First-principles data

According to r2SCAN meta-GGA, Ba5AuAg4 (space group P4/mmm) has a density of states within about 0.4 eV of the Fermi level of 0.800 states/eV per atom.